First-principles data

crystal	symmetry	case	functional	result
Pb2SSe	-	sheet	PET-MAD-S 1.6 (machine-learned potential)	average in-plane Young's modulus Y_2D 31.50 N/m
potassium aurate(III)	P-3m1	fixed AgAuO2 cell	DFT (PBEsol)	⟨d_NN⟩ 2.276 Å; avg. NN distance at the K site (8 neighbors) 2.687 Å